Simulation summary

## NbIr5Ga4(110) surface (space group No. 123), thickness t = 4.2 Å
HSE06 results
electronic DOS in a window of about ±0.2 eV centered on the Fermi energy: 0.442 states/eV per atom

## Rh7Ni2 (space group No. 162)
HSE06 results
electronic DOS in a window of about ±0.2 eV centered on the Fermi energy: 0.681 states/eV per atom
spin polarisation in the vicinity of the Fermi level: 8.93 %
maximum site-projected spin moment: 1.351 Bohr magnetons

## CaPdAuGa2(100) surface (space group No. 129), thickness t = 4.2 Å
r2SCAN results
remark: doubtful
electronic DOS in a window of about ±0.2 eV centered on the Fermi energy: 0.316 states/eV per atom

## YCuP (space group No. 187)
HISS results
electronic DOS in a window of about ±0.2 eV centered on the Fermi energy: 0.351 states/eV per atom
avg. Fermi velocity vF: 5.560 10⁵ m/s

## Sc3PdO, (100) film, about 9 Å thick (on the ordered crystal's own axes), with In for the outermost Sc
r2SCAN results
electronic DOS in a window of about ±0.2 eV centered on the Fermi energy: 0.711 states/eV per atom

## ScTiPd2(110) surface (space group No. 123), thickness t = 8.9 Å
SOGGA results
electronic DOS in a window of about ±0.2 eV centered on the Fermi energy: 1.104 states/eV per atom

## PdCu5Zn6(010) surface (space group No. 65), thickness t = 11.4 Å
HSE06 results
electronic DOS in a window of about ±0.2 eV centered on the Fermi energy: 0.312 states/eV per atom

## V2NiSi2(001) surface (space group No. 12), thickness t = 7.6 Å
PBEsol results
electronic DOS in a window of about ±0.2 eV centered on the Fermi energy: 0.763 states/eV per atom

## FeCo2(110) surface (space group No. 12), thickness t = 3.4 Å
r2SCAN results
electronic DOS in a window of about ±0.2 eV centered on the Fermi energy: 0.675 states/eV per atom
spin polarisation in the vicinity of the Fermi level: -54.58 %
maximum site-projected spin moment: 3.201 Bohr magnetons

## Ti5In(010) surface (space group No. 38), thickness t = 5.9 Å
r2SCAN results
remark: doubtful: the cells may differ in a second way, such as a distortion that only some of them made, so their differences needn't come from the stated change
electronic DOS in a window of about ±0.2 eV centered on the Fermi energy: 1.427 states/eV per atom

## Sn5Te6 (space group C2/m), (110) surface, 12.4 Å film
WC results
electronic DOS in a window of about ±0.2 eV centered on the Fermi energy: 0.510 states/eV per atom

## NiAs-type IrSn(100) surface (space group No. 194), thickness t = 10.0 Å
HSE06 results
electronic DOS in a window of about ±0.2 eV centered on the Fermi energy: 0.338 states/eV per atom